crystal	space group	case	theory	remark	electron affinity χ [eV]	experiment
Ga2AlPAs2	Cm	(010) surface, 5.9 Å film	PBEsol+D3(BJ)	-	4.97	-
LiNbO2	P63/mmc	(11-20) surface, 5.8 Å film	GGA-PBE	-	2.40	-
wurtzite magnesium selenide	-	(11-20) facet, d_slab = 4.2 Å	r²SCAN	-	2.95	-
Ti2AsPCl2	Pm	sheet, 1 layer	PBE+D3(BJ)	doubtful	4.49	-
Sn2S3Se	Cm	sheet, 2 layers	DFT-LDA	doubtful	5.76	-
Nb2O5	Pmmn	(010) surface, 6.4 Å film	r²SCAN	-	3.77	Nb2O5 (phase not stated): electron affinity 4.33 eV
H4CdZnO4	P2/m, No. 10	two-dimensional (2D) nanosheet, number of layers: 2	HSE06@PBE	-	1.58	-
α-elemental tin	-	(110) facet, 14.1 Å film with H-terminated surfaces	r²SCAN	-	4.44	-
Ge3C	P3m1, No. 156	(11-20) facet, d_slab = 7.1 Å	r²SCAN	-	4.38	-
Mg4S2SeTe	P3m1, No. 156	(11-20) facet, d_slab = 10.5 Å	GGA-PBE	-	3.36	-
3C-aluminium nitride	-	(110) facet, d_slab = 10.8 Å	r²SCAN	-	2.71	AlN (P63mc): electron affinity 1.9 eV
CuPt-ordered GaInSb2	-	(11-20) facet, d_slab = 6.8 Å	GGA-PBE	-	4.43	-